## In4NAsSb2 in R3m, No. 160
DFT (LDA) results
density of states within about 0.2 eV of the Fermi energy: 0.217 states/eV per atom

## CrN in P-6m2, on the lattice of WN
r²SCAN+rVV10 results
density of states within about 0.2 eV of the Fermi energy: 0.779 states/eV per atom
mean Fermi velocity ⟨vF⟩: 2.137 10⁵ m/s
spin polarization ratio near the Fermi energy: 88.79 %
maximum local spin moment: 1.347 Bohr magnetons
observed: unstrained CrN (orthorhombic, Pnma): ordered moment 2.4 μB (for Cr)

## Fe2O3 in R-3c, +1% biaxial strain in the (10-10) plane
DFT-PBEsol results
density of states within about 0.2 eV of the Fermi energy: 0.720 states/eV per atom
spin polarization ratio near the Fermi energy: -96.81 %
maximum local spin moment: 0.940 Bohr magnetons
E_strained − E_unstrained: 0.050 meV/atom
avg. in-plane stress (+ = tension): 2.271 GPa
observed: unstrained Fe2O3 (α, corundum, R-3c): ordered moment 5 μB (for Fe, approximate, neutron diffraction)

## NbTiPb2O6 in P4/mmm, No. 123, at 2.5 GPa
WC results
density of states within about 0.2 eV of the Fermi energy: 0.234 states/eV per atom

## C11b tungsten disilicide, -3.6% biaxial strain in the (001) plane
DFT (LDA) results
density of states within about 0.2 eV of the Fermi energy: 0.108 states/eV per atom
E_strained − E_unstrained: 64.48 meV/atom
avg. in-plane stress (+ = tension): -22.56 GPa

## Mo3NbN4 in P-6m2, No. 187, -1% biaxial strain in the (10-10) plane
DFT-PBEsol results
density of states within about 0.2 eV of the Fermi energy: 0.331 states/eV per atom
E_strained − E_unstrained: 5.073 meV/atom
avg. in-plane stress (+ = tension): -8.016 GPa

## rock-salt CdTe in Fm-3m
WC results
density of states within about 0.2 eV of the Fermi energy: 0.437 states/eV per atom
mean Fermi velocity ⟨vF⟩: 5.903 10⁵ m/s

## PbGe in F-43m, No. 216, on the lattice of SnGe
WC results
density of states within about 0.2 eV of the Fermi energy: 0.133 states/eV per atom